Calculations on Ga4SnAs2Se in I-42m, #121 with LDA yield a V/N of 24 A^3/atom. Calculations on KBe4Sb3 in P4/mmm, #123 with MACE-MPA-0 (machine-learned potential) yield a V/N of 22 A^3/atom. Calculations on Ti2MoCu in P4/mmm with r²SCAN (remark: doubtful) yield a c-axis Drude plasma frequency of 4.745 eV. With r2SCAN+D3(BJ), we obtain for Ga2AlN2As in P3m1, #156 a density of states within about 0.2 eV of the Fermi energy of 0.092 states/eV per atom.